First-principles data

ZrRuSi (P-62m, No. 189)
functional: PBE
formation enthalpy: -0.94 eV/atom

K<sub>2</sub>Be<sub>3</sub>SiAs<sub>4</sub> (C222, No. 21)
functional: PBE
formation enthalpy: -0.34 eV/atom